Task: estimate the DFT-r2SCAN result for an O atom (bonded to 3 Zn; 2.96 Å from the defect) at an O vacancy holding one H (charge +1; as H on metal; the missing O was bonded to 1 In, 1 Ga and 1 Zn; nearest metals Zn at 1.8 Å, In at 2.0 Å, Ga at 2.8 Å, Zn at 3.0 Å and Zn at 3.3 Å) in a-InGaZnO₄ (low density, 5.24 g/cc) (remark: such values missed their lab check; a learned potential made the glass; the structure isn't a minimum in HSE06; the sign means little, as η is near 1).
Answer: C_Q (e²qQ/h) of ¹⁷O -3.16 MHz and quadrupole asymmetry parameter η 0.99